First-principles data

orthorhombic PdCoRuV (Pmmm)
functional: DFT (PBEsol)
vt (polycrystal): 3.792 km/s
θD^el: 540.3 K

monoclinic CoRhScSi2 (C2)
functional: SevenNet-0 (machine-learned potential)
vt (polycrystal): 2.756 km/s
θD^el: 377.1 K

monoclinic hafnium titanate (Pm)
functional: DFT (r2SCAN)
vt (polycrystal): 3.430 km/s
θD^el: 526.0 K

tetragonal In8CuPdNi2 (P422)
functional: DFT (PBEsol)
vt (polycrystal): 1.667 km/s
θD^el: 210.8 K

Rb4BeAsP (P1)
functional: DFT (PBEsol)
vt (polycrystal): 1.570 km/s
θD^el: 158.0 K

Ta3Au (Cmmm), at 8 GPa
functional: HSE12s
vt (polycrystal): 1.891 km/s
θD^el: 246.7 K

Sc2MnIr2NiAl2 (P-4m2)
functional: DFT (PBEsol)
vt (polycrystal): 2.577 km/s
θD^el: 354.5 K

monoclinic ZrHfGe2O8 (C2/m)
functional: DFT (r2SCAN)
vt (polycrystal): 4.199 km/s
θD^el: 626.0 K

Ag2CdSnSTe3 (Cm), Cm order with 50% unlike pairs
functional: DFT (PBEsol)
vt (polycrystal): 1.521 km/s
θD^el: 163.7 K

MoNi3 (P63/mmc)
functional: hybrid DFT (HSE06)
vt (polycrystal): 3.120 km/s
θD^el: 461.7 K

orthorhombic SnGaInZnN4 (Aem2), Cm site ordering, fraction of unlike pairs = 100%
functional: PET-OMat-S (machine-learned potential)
vt (polycrystal): 3.325 km/s
θD^el: 458.9 K

tetragonal Mn8CrVHf6 (I4/mmm), cell parameters taken from Ti6VCrMn8
functional: DFT (PBEsol)
vt (polycrystal): 2.807 km/s
θD^el: 407.7 K

tetragonal Mo3Nb2Ta (I4/mmm), I4/mmm site ordering, fraction of unlike pairs = 67%
functional: PET-OMat-S (machine-learned potential)
vt (polycrystal): 2.297 km/s
θD^el: 300.7 K

CaNiSi2 (P63/mmc)
functional: HISS
vt (polycrystal): 3.652 km/s
θD^el: 468.0 K

Mn5Ir (Cmmm)
functional: DFT (r2SCAN)
vt (polycrystal): 2.798 km/s
θD^el: 381.1 K

orthorhombic Ag2Ba (Cmmm)
functional: hybrid DFT (HSE06)
vt (polycrystal): 1.496 km/s
θD^el: 158.7 K

HfCr4Ga3 (P4/mmm)
functional: DFT (PBEsol)
vt (polycrystal): 2.820 km/s
θD^el: 386.3 K

trigonal Ga2B4As3Sb3 (P3m1)
functional: DFT (r2SCAN)
vt (polycrystal): 3.564 km/s
θD^el: 439.4 K

orthorhombic Mg2HgTe3 (Imm2)
functional: SG4
vt (polycrystal): 1.501 km/s
θD^el: 155.8 K

triclinic In2TlCsICl3 (P1), P1 site ordering, fraction of unlike pairs = 45%
functional: PET-MAD-S 1.6 (machine-learned potential)
vt (polycrystal): 0.999 km/s
θD^el: 100.1 K

tetragonal VGeO4 (I-4)
functional: DFT (PBEsol)
vt (polycrystal): 1.930 km/s
θD^el: 241.8 K

tetragonal Ga5NiTaTi (P4/mmm), cell parameters taken from TiTaNiAl5
functional: DFT (PBEsol)
vt (polycrystal): 2.691 km/s
θD^el: 362.3 K

orthorhombic ScInN2 (Pmc2_1)
functional: DFT (PBEsol)
vt (polycrystal): 2.880 km/s
θD^el: 393.2 K

HfTiIr4Zn2 (I-4m2)
functional: PET-OMat-S (machine-learned potential)
vt (polycrystal): 2.074 km/s
θD^el: 281.1 K